According to r2SCAN+rVV10, Na2Tl2OBr2 [I4/mmm] has a theoretical lowest direct bandgap of 2.74 eV and a theoretical E_g^SOC of 2.47 eV.

At the HSE06 level, Sr3Al4O9 [P-1] shows a theoretical lowest direct bandgap of 5.69 eV and a theoretical E_g^SOC of 5.56 eV.

According to r2SCAN+U, Bi2ZnMnO6 [P4mm] has a theoretical lowest direct bandgap of 1.15 eV and a theoretical E_g^SOC of 0.97 eV.

According to HSE06, Nb2S9 [P-1] has a theoretical lowest direct bandgap of 2.08 eV and a theoretical E_g^SOC of 2.04 eV.

According to HSE06, LiSiB [F-43m] has a theoretical lowest direct bandgap of 3.13 eV and a theoretical E_g^SOC of 0.68 eV.

According to HSE06, GeSi2As3 [C2/m] has a theoretical lowest direct bandgap of 1.49 eV and a theoretical E_g^SOC of 1.37 eV.

According to HSE06, Sr2(OH)2ICl [P3m1] has a theoretical lowest direct bandgap of 4.38 eV, a theoretical E_g^SOC of 4.01 eV and a theoretical lowest direct bandgap including spin-orbit interaction of 4.01 eV.

At the HSE06 level, CeSnBr6 [C2/m] shows a theoretical lowest direct bandgap of 1.43 eV, a theoretical E_g^SOC of 1.15 eV and a theoretical lowest direct bandgap including spin-orbit interaction of 1.30 eV.